quartz (SiO2) [P3221], substitutional Ga on the Si site, charge 0, spin 1/2, about C1 symmetry, nucleus: Ga with 4 O at 1.76 to 2.00 Å, part of the defect, 2.0 Å from the atom with the most spin by PBEsol on HSE06 geometries (remark: HSE06, which gave the structure, may spread the hole too far; the isotropic part lacks core polarization) -> isotropic ⁶⁹Ga hyperfine coupling a -54.8 MHz, axial ⁶⁹Ga hyperfine coupling b (A∥ = a + 2b) -1.70 MHz